Simulation summary

PBEsol gives Cs2Na2SeTe in P4mm a volume of 35.6 Å3/atom.